Calculated properties

With PET-MAD-S 1.6 (machine-learned potential), we obtain for a Ga dopant on an As site (4-fold site) in yttrium copper arsenide (YCuAs$_2$) (#129) (1/16 substitution) an energy of substitution of 1.56 eV. With DFT (LDA), we obtain for a sheet of 2H-TaS2 (P63/mmc) (4 layers) a N(E) within ~0.2 eV of E$_F$ of 0.755 states/eV per atom. With DFT-PBEsol, we obtain for the (11$\bar{2}$0) In$_2$Ga$_3$PAs$_4$ surface (#160) (4.1-Å-thick slab) a VBM depth below vacuum of 5.26 eV. With DFT-PBEsol, we obtain for a Ge dopant on a Ga site in ZB gallium monoarsenide (1/16 substitution) an a-axis lattice constant of 5.684 angstrom, a mean dopant–neighbour distance over the 4 closest atoms of 2.500 angstrom and a change in cell volume per atom of 1.181 %. With DFT-PBE, we obtain for a two-dimensional crystal of zirconium vanadium sulfide (ZrVS$_4$) a WF of 5.89 eV. Calculations on the (11-20) surface of Zn2SSe (R3m) (7.8 Å film) with HSE06@PBE yield an electron affinity χ of 3.35 eV. Calculations on the (0 1 0) AlBN$_2$ surface (#26) (15.1-Å-thick slab) with DFT-HSE06 yield a VBM depth below vacuum of 6.03 eV. Calculations on BaSrCeSnO$_6$ (#47) with MACE-MPA-0 (machine-learned potential) yield a mean atomic volume of 15.9 Å^3/atom. Calculations on the (11-20) surface of YAlO3 (R-3c) (5.3 Å film) with DFT-PBEsol yield an electron affinity χ of 2.34 eV. With DFT-PBE, we obtain for Hg substituting for Al in AlGaH6 (Imma) (1 in 4) an energy of substitution of 2.92 eV. With DFT-r2SCAN, we obtain for the (010) surface of PtNiSi2 (Pmc21) (17.6 Å film) a surface energy of 2.21 J/m2. With DFT (LDA), we obtain for an Al dopant on a Si site (site 1 of 2) in 6R-calcium disilicide (#166) (Al doping level: 6.25%) a N(E) within ~0.4 eV of E$_F$ of 0.203 states/eV per atom. Calculations on a (11-20) film of Hg2Zn3S5 (about 8 Å thick (on the ordered crystal's own axes), with Se for the outermost S) with PBE0@PBE yield a calculated E$_g$ of 3.08 eV. With DFT-HSE06, we obtain for the (0 0 1) rock-salt scandium(III) nitride surface (#225) (9.0-Å-thick slab) a calculated E$_g$ (direct) of 1.075 eV. As measured, bulk ScN (rock-salt, Fm-3m) has a smallest direct gap of 2.1 eV. With optB88-vdW, we obtain for a two-dimensional crystal of MoSeTe (#156) (2-layer-thick film) (remark: doubtful) an electron affinity χ of 4.97 eV. With DFT-r2SCAN, we obtain for a Zn dopant on an Al site in gallium aluminum nitride (Ga$_3$Al$_2$N$_5$) (#119) (Zn doping level: 10%) an a-axis lattice constant of 3.161 angstrom, a c-axis length of 22.17 angstrom, a mean dopant–neighbour distance over the 4 closest atoms of 2.014 angstrom and a change in cell volume per atom of 0.585 %. Calculations on the (111) surface of NiSi2 (Fm-3m) (9.3 Å film) with LDA (VWN) yield a N(E) within ~0.2 eV of E$_F$ of 0.348 states/eV per atom. Calculations on Cl substituting for N in MoW2N3 (R32) (1 in 12) with DFT-r2SCAN yield an energy of substitution of 4.48 eV. Calculations on the (11$\bar{2}$0) Cs$_6$O$_2$ICl surface (#187) (8.1-Å-thick slab) with DFT (LDA) (remark: doubtful: it includes the strain energy of another functional's geometry) yield a surface energy of 0.14 J/m2. With PBEsol+D3(BJ), we obtain for the (11-20) surface of wurtzite AlP (P63mc) (17.4 Å film) an electron affinity χ of 3.79 eV. With DFT-PBE, we obtain for a (1 1 0) slab of RuNiAgAl$_2$ intermetallic (#107) (8.4-Å-thick slab) a N(E) within ~0.2 eV of E$_F$ of 0.455 states/eV per atom. With DFT-r2SCAN, we obtain for a neutral N monovacancy (site 6 of 6) in indium gallium nitride (InGaN$_2$) (#8) (36 atoms/cell) an avg. 1NN radial relaxation around the defect (+ outward, − inward) of -0.028 angstrom and a largest host-atom relaxation distance of 0.286 angstrom. With DFT-PBE, we obtain for a neutral O interstitial in Hf3ZrO8 (Pmm2) (24-atom cell, from the pure elements) (remark: doubtful: it includes the strain energy of another functional's geometry) an E$_{form}$ of 2.64 eV. With optB88-vdW, we obtain for a Ga dopant on a Si site in palladium monosilicide (PdSi) (#198) (1/16 substitution) (remark: doubtful: it includes the strain energy of another functional's geometry) an energy of substitution of -0.67 eV. With DFT-PBE, we obtain for the (11$\bar{2}$0) Hg$_2$Zn$_2$Se$_2$TeS surface (#160) (10.7-Å-thick slab) a mean distance to the closest neighbouring atom of 2.490 angstrom, a vertical distance between the film's topmost and bottommost nuclei of 9.222 angstrom and a shortest interatomic distance of 2.315 angstrom. With PBE+D3, we obtain for SiGeAs$_2$O (#4) a mean atomic volume of 20.8 Å^3/atom. Calculations on a Sb dopant on a Te site (4-fold site) in B$_2$Te$_5$ (#87) (1/20 substitution) with DFT-r2SCAN yield a M$_{tot}$ per cell of 1 μB and a maximum site-projected spin moment of 0.430 μB. With DFT-PBEsol, we obtain for hafnium titanium carbide (Hf$_2$TiC$_3$) (#139) a lowest q = 0 optical phonon frequency ν$_{opt}$ (minus sign if imaginary) of 137.0 1/cm. Calculations on W$_3$Ta$_2$MoB$_2$P$_2$ (#6) with PET-OMAD-S (machine-learned potential) (remark: doubtful: it relaxed to a cell whose proportions differ from the given one's by over 8%) yield an incompressibility of 262 GPa. With PET-OMAD-S (machine-learned potential), we obtain for barium hafnium zirconium sulfide (Ba$_4$HfZr$_3$S$_{12}$) (#2) a mean atomic volume of 24.2 Å^3/atom. Calculations on a (1 0 0) slab of hafnium tin oxide (HfSnO$_4$) (#113) (7.3-Å-thick slab) with HSE06@PBE yield a calculated E$_g$ (direct) of 3.877 eV. With DFT-r2SCAN, we obtain for a (0 1 0) slab of rubidium indium bromide (RbInBr$_4$) (#14) (10.8-Å-thick slab) a VBM depth below vacuum of 7.08 eV.